DFT results

compound, space group, method, remark, result
Ti₂₀CrBa₇O₃₆, #1, r2SCAN+U, the magnetic order is undecided, net magnetization 0.00 μB per atom
β-Zr(100), #229, "BEEF-vdW, on RPBE's structures", -, adsorption energy ΔE_H calculated with the BEEF-vdW functional -0.69 eV
Sr16BiCo7Nb8O48, P-1, r2SCAN+U, -, D_calc 5.79 g cm⁻³
NaBa4Al2B8O18Br3, P42nm, "PBEsol, at the ground state's structure", -, Ce(III) 5d level depth below EC (est.) 1.69 eV